DFT results

1. Hf3ZrC4 (Pm-3m): r2SCAN+rVV10 (remark: doubtful: it includes the strain energy of another functional's geometry) excess enthalpy over a mechanical mixture of Fm-3m HfC and Fm-3m ZrC 4.536 meV/atom